## bare W(110) slab, reaction MoCl5 → MoCl4* + Cl* at a full inhibitor layer of trichloro(propyl)silane (bound by Si(nPr)Cl3 → SiC3H7* + 3 Cl*; 1.3 per nm²), 10 Pa gas pressure, 1.48 nm² cell
transition-state theory on r²SCAN+rVV10 results
remark: not checked against measurements; from a constrained structure, not a true saddle; other bonds change too; the inhibitors move aside, over an unknown barrier; with estimated vibrations
log10 of the reverse rate constant in s⁻¹ (400 °C): 11.7